{"formula": "amorphous InGaZnO4", "case": "H atom (neighbours In at 1.82 Å (which has 4 O), In at 1.93 Å (5 O); nearest O at 2.54 and 2.61 Å) at an O vacancy holding two H (charge 0; as one H on metal and a hydroxyl; the missing O was bonded to 3 In; nearest metals In at 2.0 Å, In at 2.1 Å, In at 2.3 Å, Zn at 3.0 Å and Zn at 3.2 Å)", "xc": "r²SCAN", "remark": "such values missed their lab check, which had only other elements; a learned potential made the glass; it may ionize in a larger cell; includes a lasting rearrangement of the glass", "C_Q (e²qQ/h) of ²H [MHz]": 0.063, "electric-field-gradient (EFG) asymmetry η": 0.18}
{"formula": "Si–O bond cleavage in the silicon oxynitride cluster model Si(NHSiH3)(OSiH3)(OH)-OSiH3 by HF2⁻ in aqueous solution", "case": "3 additional explicit H₂O, etchant at 1 mol L⁻¹, associative reaction path", "xc": "PBE0-D3(BJ)/SMD//B3LYP-D4", "remark": "this method missed its lab check; in ωB97M-V/SMD it lies below a neighboring minimum, so is no barrier from that side; the vibrations don't confirm a saddle", "Gibbs free energy of the second transition state (H transfer) relative to the separated reactants at 25 °C [kJ/mol]": 36.9}
{"formula": "Au2InGa2", "sg": "P63/mmc", "case": "averaged over orientations, single crystal with fully diffuse surfaces", "xc": "r2SCAN+SOC + a Boltzmann size-effect model", "remark": "not checked against measurements; its bulk resistivity comes from a calculation that missed its lab check", "resistivity at 295 K for a film thickness of 5 nm [μΩ·cm]": 30.0, "resistivity at 295 K for a film thickness of 10 nm [μΩ·cm]": 22.7, "resistivity at 295 K for a film thickness of 20 nm [μΩ·cm]": 18.8, "resistivity at 295 K for a film thickness of 50 nm [μΩ·cm]": 16.5}
{"formula": "one Au atom on free-standing monolayer 1H-WS2 with two neighbouring S vacancies in the upper face", "xc": "RPBE on r2SCAN+rVV10 geometries", "remark": "the same calculation in r2SCAN+rVV10 missed its lab check", "E_bind at the most favourable binding site, free-atom reference, positive when bound [eV]": 1.81, "transition-state energy for penetration relative to the free atom [eV]": 4.15, "energy at the most stable site relative to an adatom on the pristine sheet [eV]": -1.56, "energy of the penetration transition state referenced to the adatom on the pristine sheet [eV]": 4.40}
{"formula": "a-In-Ga-O (cation ratio In:Ga = 1:1)", "case": "O atom (bonded to 2 In and 1 Ga; 2.98 Å from the defect) at an O vacancy holding one H (charge +1; as H on metal; the missing O was bonded to 2 In and 2 Ga; nearest metals In at 2.2 Å, Ga at 2.4 Å, Ga at 2.4 Å, In at 2.8 Å and Ga at 3.4 Å)", "xc": "HSE06 on r2SCAN geometries", "remark": "such values missed their lab check; a learned potential made the glass", "electric quadrupole coupling constant C_Q of the O-17 nucleus [MHz]": -4.77}
{"formula": "amorphous 3:1:1 indium-gallium-zinc oxide", "case": "In atom (bonded to 5 O; 2.97 Å from the defect) at an O vacancy holding one H (charge +1; as H on metal; the missing O was bonded to 1 In and 3 Zn; nearest metals Zn at 2.0 Å, Zn at 2.1 Å, Zn at 2.4 Å, In at 2.5 Å and In at 3.0 Å)", "xc": "r²SCAN", "remark": "not checked against measurements; a learned potential made the glass; without the cell's charged background, about 0.2 eV higher per unit of positive charge; with the core hole its sign may differ", "initial-state In 1s core-level shift (CLS) from the mean In binding energy in the defect-free film [eV]": 0.06, "defect-induced initial-state shift in the In 1s binding energy of the same atom [eV]": 0.24}
{"formula": "gas-phase abstraction Pt(MeCp)(CH3)3 + Cl → Pt(cyclo[C(CH2)CHCHCHCH])(CH3)3 + HCl", "xc": "PBE0-D3(BJ)//ωB97X-D3(BJ)", "remark": "the same calculation in ωB97M-V missed its lab check on transition metals' reaction enthalpies", "ΔH_r(T = 298 K) [kJ/mol]": -52.9}
{"formula": "Ga2O3 with an amorphous structure", "case": "Ga atom (neighbours O at 1.84, 1.86, 1.86, 1.94 and 2.10 Å; nearest metal Ga at 2.87 Å; 4.7 Å from the defect) at an O vacancy holding one H (charge 0; as H on metal; the missing O was bonded to 3 Ga; nearest metals Ga at 1.4 Å, Ga at 1.8 Å, Ga at 2.6 Å, Ga at 3.4 Å and Ga at 3.5 Å)", "xc": "r²SCAN", "remark": "not checked against measurements; a learned potential made the glass; this method's Ga and In couplings were 30 to 70% too small in two measured radicals; the isotropic part lacks core polarization; this form is never the stable one in HSE06", "Ga-69 isotropic HFCC [MHz]": 63.4, "gallium-69 principal hyperfine value of least magnitude [MHz]": 60.5, "intermediate-magnitude ⁶⁹Ga A-tensor principal component [MHz]": 60.6, "largest-magnitude ⁶⁹Ga A-tensor principal component [MHz]": 69.0}